| compound | symmetry | system | theory | remark | average electron effective mass [mₑ] |
|---|---|---|---|---|---|
| GaAsO₄ | C2/m, #12 | - | r2SCAN | - | 0.26 |
| In4Bi2Se9 | P-1 | - | r2SCAN+D3(BJ) | - | 0.43 |
| TiRaLi₂Se₄ | I4̄2m, #121 | - | MS0 | - | 2.73 |
| RhC₆N₆H₃ | P3̄1m, #162 | +1.2% equibiaxial strain in (0001) | rVV10 | doubtful: it relaxed to a cell whose proportions differ from the given one's by over 8% | 2.06 |